Computed values

Compound & Symmetry & System & Theory & E_vac − E_CBM [eV] & expt. \\
\hline
PbSnSe2(11-20) surface & R-3m, no. 166 & 8.7 Å slab & hybrid DFT (HSE06) & 3.42 & - \\
PbSe & Cmcm, no. 63 & isolated sheet, 3 ML & DFT (LDA) & 3.87 & PbSe (Fm-3m): electron affinity 4.2 eV \\